Within PET-OMat-S (machine-learned potential), orthorhombic zinc monoantimonide is found to have a ΔHf of 0.0 eV/atom. In experiments on ZnSb (Pbca), the formation enthalpy is -3.6 kcal/mol (298 K).
Within PBE, SnWO5 [I4mm] (at 8 GPa) is found to have a cell volume per atom of 18 Å3/atom.